DFT results

At the LDA on r2SCAN+rVV10 geometries level, an unsupported (001) nanosheet comprising 6 cationic layers of orthorhombic Pca21-ZrO₂ (polar c axis, 1 HF adsorbed on each surface per 27 Å² cell, surfaces labeled by the as-cut polarization) (remark: not checked against measurements; the film left that phase as it relaxed, and what it became depends on the search; rough, as the bare film leaves this phase) shows an adsorption energy per HF relative to the bare film (negative if favorable) of -3.066 eV.
At the LDA on r2SCAN+rVV10 geometries level, a slab model of the tetragonal HfO₂ (110) surface (P42/nmc, free-standing, 6 cation layers) (orientation given for a 3.6 × 3.6 × 5.2 Å bulk cell, top and bottom each with 1 × (O exchanged for 2 Cl) per 26 Å²) (remark: not checked against measurements; the film left that phase as it relaxed, and what it became depends on the search; the bare film was held to its symmetry) shows an E(products) − E(reactants) per O replaced by 2 Cl when the clean slab reacts with HCl and liberates H₂O of -2.415 eV.
At the r2SCAN on r2SCAN+rVV10 geometries level, an unsupported (011) nanosheet comprising 8 cationic layers of orthorhombic Pca21-Hf₀.₅Zr₀.₅O₂ (polarization along the c axis, alternating Hf/Zr layers, coverage of 3 NH₃ per 37 Å² on each surface) (remark: not checked against measurements; includes the effect of the field from its faces' net charge; rough, as the bare film leaves this phase) shows an adsorption energy per NH₃ relative to the bare film (negative if favorable) of -0.681 eV.